First-principles data

Calculations on a neutral Zn atom interacting with a neutral Au atom in vacuum (lowest-energy electronic solution found, vs. two non-interacting atoms) with scalar-relativistic LDA (remark: not checked against measurements) yield an interaction energy ΔE_int at 0.8 Å of 481.3 eV, an interaction energy ΔE_int at 0.9 Å of 293.8 eV, an interaction energy ΔE_int at 1 Å of 183.8 eV, an interaction energy ΔE_int at 1.1 Å of 116.4 eV, an interaction energy ΔE_int at 1.2 Å of 73.39 eV and an interaction energy ΔE_int at 1.3 Å of 45.86 eV.